Calculated properties

When a neutral Hf antisite on the Nb site in NbTiHf$_3$N$_5$ (R3m) (cell size N$_{atoms}$ = 40) is calculated with DFT (PBEsol), the average DOS within approximately ±0.4 eV of the Fermi level is 0.346 states/eV per atom.
We ran HISS on Te-site P in Pt$_2$Te (P6$_3$/mmc) (site fraction 1/8) and found that its average DOS within approximately ±0.4 eV of the Fermi level is 0.310 states/eV per atom.
We ran DFT (r2SCAN) on AlAg$_5$ (C2/m) and found that its average DOS within approximately ±0.4 eV of the Fermi level is 0.256 states/eV per atom.
When a neutral Sn self-interstitial in Sn$_3$Ge$_3$Si$_8$ (P1) (cell size N$_{atoms}$ = 42) is calculated with vdW-DF-cx, the average DOS within approximately ±0.4 eV of the Fermi level is 0.124 states/eV per atom.
We ran mBEEF on VMo$_3$S$_6$Se$_2$ (Cm) and found that its average DOS within approximately ±0.4 eV of the Fermi level is 0.321 states/eV per atom.
We ran optB86b-vdW on Ge-site Al in Fe$_5$Ge$_3$ (P6$_3$/mcm) (site fraction 1/12) and found that its average DOS within approximately ±0.4 eV of the Fermi level is 0.959 states/eV per atom, its electron spin polarization in an energy window around E$_F$ is -54.93 %, its net μ$_{spin}$ per cell is 33.95 Bohr magnetons and its maximum atom-resolved spin moment is 2.248 Bohr magnetons.
When the neutral Sr vacancy in InAuLaSr (F-43m) (cell size N$_{atoms}$ = 32) is calculated with hybrid DFT (HSE06), the average DOS within approximately ±0.4 eV of the Fermi level is 0.600 states/eV per atom.
When Mn substituting for Ta in L12 TaIr3 (Pm-3m) (1 in 8) is calculated with MS-B86bl, the average DOS within approximately ±0.4 eV of the Fermi level is 0.505 states/eV per atom, the electron spin polarization in an energy window around E$_F$ is 15.00 %, the net μ$_{spin}$ per cell is 3.645 Bohr magnetons and the maximum atom-resolved spin moment is 3.715 Bohr magnetons.